Calculated properties

Nb2CSe2 in R-3m, freestanding sheet, 3 layers thick
functional: LDA (VWN)
calculated energy gap: 0.00 eV

Pd2SrSi2 in I4/mmm, (100) surface, 10.7 Å thick
functional: BLYP
near-Fermi-level density of states (DOS, window half-width ≈ 0.2 eV): 0.568 states/eV per atom

IrFe2Zr3 in P4/mmm, Ag replacing Ir, sublattice concentration 1/4
functional: DFT (PBEsol)
near-Fermi-level density of states (DOS, window half-width ≈ 0.4 eV): 0.722 states/eV per atom
spin polarization near EF: 22.42 %
total spin moment ms of the cell: 3.385 μ_B
highest spin magnetic moment among all atomic sites: 0.848 μ_B

Al8MoTaTi2 in Pmm2, Zn replacing Al (site 3 of 8), sublattice concentration 1/16
functional: DFT (PBEsol)
a: 3.864 angstrom
lattice constant b: 3.979 angstrom
cell length c: 12.00 angstrom
avg. dopant–NN distance (12 neighbors): 2.803 angstrom
ΔV/V (per-atom volumes): -0.369 %

In5AgLa6 in Cmmm, (010) surface, 8.2 Å thick
functional: DFT (PBEsol)
E_vac − EF: 3.44 eV

Sn2Sr3O7 in Cmcm, Au replacing Sn, sublattice concentration 1/4
functional: r2SCAN meta-GGA
remark: doubtful
total spin moment ms of the cell: 0.375 μ_B
highest spin magnetic moment among all atomic sites: 0.163 μ_B

CuBi3GeSe7 in P6_3
functional: DFT (PBEsol)
heat of formation: -0.28 eV atom⁻¹

Ti3Zr3GeSi2 in P31m, Hf replacing Ti, sublattice concentration 1/9
functional: HSE06 hybrid DFT
near-Fermi-level density of states (DOS, window half-width ≈ 0.4 eV): 0.474 states/eV per atom